Computed values

r2SCAN+rVV10 run on hydroxylated α-cristobalite SiO2(101) (single silanols, 4.9 OH/nm²), C atom (in C4H13N2OSn; bonded to 3 H and N; one of 4 alike) of the adsorbed product of the step O-Sn(NMe2)3* + H2O → O-Sn(NMe2)2(OH)* + HNMe2 (earlier: Sn(NMe2)4 binds at O-H and loses NMe2 as HNMe2), surface coverage 0.61 nm⁻² (remark: the product may have lower forms) finished: shortest bond length C-H = 1.09 Å, longest bond length C-H = 1.10 Å, bond length C-N = 1.47 Å, height above the adsorbate-free surface's top heavy atom = 1.5 Å
HSE06 (partly with r2SCAN force constants) + T-matrix and Boltzmann transport run on 3C-silicon carbide, Al substitutional on C, defect charge +3, 2S = 2, off-center Al (vacancy-interstitial-like geometry), n_def = 1×10²⁰ cm⁻³, phonon-carrier scattering not included (remark: the same calculation in r2SCAN missed its lab check on dopants that give free carriers; the defect's scattering is probably a little low; leaves out scattering by the defect's spin or reorientation; from a small supercell, whose images affect the defect strongly) finished: mean phonon-defect scattering rate from the force-constant change alone (2 THz) = 0.99 ns⁻¹, mean phonon-defect scattering rate from the force-constant change alone (3 THz) = 7.2 ns⁻¹, mean phonon-defect scattering rate from the force-constant change alone (4 THz) = 44 ns⁻¹, mean phonon-defect scattering rate from the force-constant change alone (6 THz) = 330 ns⁻¹, mean phonon-defect scattering rate from the force-constant change alone (8 THz) = 190 ns⁻¹, mean phonon-defect scattering rate from the force-constant change alone (12 THz) = 170 ns⁻¹
ωB97M-V//ωB97X-D3(BJ) run on gas-phase dissociation S2⁺ → S⁺ + S, parent molecule: disulfur (remark: not checked against measurements) finished: dissociation energy at 0 K = 5.55 eV
r2SCAN+rVV10 run on freestanding Hf0.5Zr0.5O2 membrane with (001) faces and 6 cation layers, derived from the monoclinic P21/c polymorph, layered Hf/Zr ordering, 3 adsorbed H2O per face, 27 Å² surface cell (remark: not checked against measurements; some molecules are loosely bound and turn easily; sensitive to the arrangement of H) finished: mean bond length of O bound to 3 cations (at the face with the higher vacuum level) = 2.08 Å, mean Bader charge of O bound to 3 cations (at the face with the higher vacuum level) = -1.29 e, mean bond length of OH bound to 1 cation (at the face with the higher vacuum level) = 2.15 Å, mean Bader charge of OH bound to 1 cation (at the face with the higher vacuum level) = -0.70 e, mean bond length of OH bound to 2 cations (at the face with the higher vacuum level) = 2.15 Å, mean Bader charge of OH bound to 2 cations (at the face with the higher vacuum level) = -0.68 e
rev-vdW-DF2 run on CH3C(CH3)O adsorbed on the Mo (110) facet finished: zero-point energy change on adsorption = 0 eV, net Bader charge on the adsorbate = -0.89 e, work function change on adsorption (one adsorbate per 1.12 nm²) = -0.54 eV, highest harmonic wavenumber of the adsorbate = 3021 cm-1
LDA run on perovskite-phase SrTiO3 with Ta occupying 1 of the Ti sites and N occupying 1 of the O sites in 4 formula units, 0 K clamped monodomain response, lowest-energy atomic arrangement found, zero-stress geometry in P4, axes apc ≤ bpc ≤ cpc (remark: the same calculation in r2SCAN+rVV10 missed its lab check; the cell is polar, so this may be a frozen ferroelectric's response; omits the quantum motion that keeps real SrTiO3 non-polar) finished: mean static permittivity = 153, static permittivity along a = 178, static permittivity along b = 178, static permittivity along c = 103
HSE06 on r2SCAN geometries run on amorphous InGaZnO4 quenched at 3 K/ps, O atom (bonded to 2 In and 1 Ga at 1.82 to 2.16 Å) (the lower in coupling of 2 such), non-defective cell, melt-quench realization 2 (remark: such values missed their lab check; a learned potential made the glass) finished: quadrupole coupling C_Q of ¹⁷O = 4.54 MHz
RPBE + defect scattering theory run on tetragonal dihafnium silicide in #140, Hf vacancy (remark: not checked against measurements) finished: residual resistivity in the dilute limit (averaged over directions) = 96.3 μΩ cm per at.%
ωB97M-V//r2SCAN+rVV10 run on SiMe3(NHSiMe3) adsorbed on β-Si3N4(0001) with 6.0 OH and 6.0 NH per nm², molecular adsorption, coverage 0.67 nm⁻² (remark: not checked against measurements; the surface is metastable, as it has a lower form) finished: adsorption energy (negative if bound) = -0.89 eV
PBEsol ΔSCF on r2SCAN+rVV10 geometries run on clean Si-Co-Si trilayer-terminated CoSi2(111), surface Co atom (bonded to 7 Si, and to C of the adsorbate; 0.4 Å below the adsorbate-free surface's top heavy atom) beside reacted acetic acid (split into C2H3O (on Co and Si) and OH (on Si)), surface coverage 0.91 nm⁻² (remark: its lab check passed, but had no case like this; its calibration, in a metal, may not carry over; other products may be lower) finished: core-level Co 2p3/2 binding energy (from the Fermi level, calibrated to one measured line) = 778.96 eV
BEEF-vdW on rescaled rev-vdW-DF2 geometries run on I substituting for one Rh atom at a depth of 2.2 Å in Rh(111) (remark: the same calculation in rev-vdW-DF2 missed its lab check on pure metals) finished: substitution energy (I taken from gaseous HI minus ½ H2, Rh returned to solid Rh) = 2.11 eV, segregation energy (from the like site 4.3 Å deep, negative if this site is favored) = -0.15 eV
r2SCAN+rVV10 run on Ru(0001), with a quarter layer of O in hcp hollows (2×2), C atom (bonded to 2 H and 2 C; one of 2 alike) of intact adsorbed trimethyl(pyrrolidino)silane, coverage 0.99 per nm² finished: shortest bond length C-H = 1.09 Å, longest bond length C-H = 1.10 Å, shortest bond length C-C = 1.53 Å, longest bond length C-C = 1.54 Å, height above the adsorbate-free surface's top heavy atom = 2.6 Å